According to LAK on r2SCAN geometries, an In atom (bonded to 6 O at 2.11 to 2.53 Å) in amorphous In2O3 (pristine structure from quench run 4) (remark: such values missed their lab check, which had only other elements; a learned potential made the glass) has a ¹¹⁵In quadrupolar coupling constant C_Q of 250 MHz.